Computed values

compound	space group	case	functional	average nearest-neighbor outward relaxation at the defect site [Å]	largest displacement of a host atom [Å]
InGa5N6	P3m1, #156	neutral vacant N site (Va(N)) (site 5 of 6), 36-atom simulation cell	DFT (PBE)	-0.038	0.092
CoPt3Ge2Si2	Pm	neutral Co-on-Si antisite (6-fold site), 32-atom cell	DFT (PBEsol)	0.075	0.205
Ag5InSnSb	Pmm2	neutral Sn-on-In antisite, 32-atom cell	DFT (PBEsol)	0.033	0.103
TiAsCl	P3m1, #156	neutral vacant As site (Va(As)), 27-atom supercell at +1% (0001) epitaxial strain	PBE+D3(BJ)	0.385	0.402
C15 YRh2	-	neutral vacant Y site (Va(Y)), 24-atom simulation cell	DFT (PBEsol)	-0.059	0.420
chalcopyrite CuGaSe2	-	neutral vacant Se site (Va(Se)), 32-atom simulation cell	DFT (PBEsol)	0.063	0.640
NbSbO5	Cc, #9	neutral vacant O site (Va(O)) (next to 2 Sb), 28-atom simulation cell	DFT (PBE)	0.027	0.322
Sc3AlN4	R-3m, #166	neutral vacant Sc site (Va(Sc)) (site 1 of 2), 32-atom simulation cell	DFT (PBEsol)	0.100	0.110
Ga2InP2As	Cm	neutral P vacancy, 30-atom cell	DFT (PBEsol)	-0.175	0.952
Ti5Nb2N7	C2/m, #12	neutral vacant N site (Va(N)) (site 1 of 4), 42-atom simulation cell	DFT (PBE)	0.062	0.082
HfNbC2	P4/mmm, #123	neutral Nb antisite on the Hf site (Nb(Hf)), 32-atom simulation cell	DFT (PBEsol)	-0.019	0.020
Hf2SSeTe2	P3m1	neutral Hf vacancy (3-fold site), 24-atom cell	rev-vdW-DF2	-0.024	0.687
Sn2S3Te	P3m1, #156	neutral vacant S site (Va(S)) (site 2 of 3), 24-atom simulation cell	PBE+D3(BJ)	-0.164	0.356
NbW2MoS8	Pmm2, #25	neutral vacant S site (Va(S)) (next to 2 Mo and 1 W), 24-atom simulation cell	PBE+D3(BJ)	-0.021	0.041
Cs2FeCdC6N6	Fm-3m	neutral N vacancy, 32-atom cell	DFT (PBE)	-0.355	0.893
Hf2ZrTiSi8	Pm, #6	neutral Ti antisite on the Hf site (Ti(Hf)) (site 2 of 2), 24-atom simulation cell	DFT-LDA	-0.041	0.054
TiZnGa2	P4/mmm, #123	neutral vacant Ti site (Va(Ti)), 32-atom simulation cell	DFT (PBE)	-0.064	0.074
SnGe2Sb6S3Te9	Cm, #8	neutral Te antisite on the Sb site (Te(Sb)) (site 2 of 4), 42-atom simulation cell	r2SCAN+rVV10	0.063	0.303
MgHg3Zn2S6	P3m1, #156	neutral vacant Hg site (Va(Hg)) (site 2 of 3), 36-atom simulation cell	DFT (PBE)	-0.176	0.220
CeRhAs	Pnma, #62	neutral As antisite on the Rh site (As(Rh)), 24-atom simulation cell	r2SCAN meta-GGA	0.154	0.253
NaTaN2	R-3m, #166	neutral vacant Ta site (Va(Ta)), 28-atom simulation cell	r2SCAN meta-GGA	0.196	0.201
CsCl-type TiRu	-	neutral vacant Ru site (Va(Ru)), 32-atom simulation cell	r2SCAN meta-GGA	-0.063	0.063
Mg2GeSiN4	Pc, #7	neutral vacant Mg site (Va(Mg)) (site 2 of 2), 32-atom simulation cell	DFT (PBE)	0.225	0.334
Sc2GaAlO6	R3, #146	neutral vacant O site (Va(O)) (site 1 of 2), 40-atom simulation cell	DFT-LDA	-0.069	0.533